Simulation summary

We ran LAK on r²SCAN geometries on an O atom (neighbours In at 2.07 Å (which has 4 O), In at 2.14 Å (6 O), In at 2.17 Å (6 O); 1.89 Å from the defect) at an O vacancy holding one H (charge +1; as H on metal; the missing O was bonded to 3 In; nearest metals In at 2.1 Å, In at 2.1 Å, In at 2.1 Å, Ga at 3.5 Å and In at 3.8 Å) in non-crystalline In–Ga–Zn oxide with [In]:[Ga]:[Zn] = 3:1:1 (remark: such values missed their lab check; a learned potential made the glass) and found that its ¹⁷O quadrupole coupling C_Q (eQV_zz/h) is 3.99 MHz and its electric field gradient asymmetry parameter is 0.78.